First-principles data

[MACE-MPA-0 (machine-learned potential)] Ru2Si (Pnma): volume = 13 Å³/atom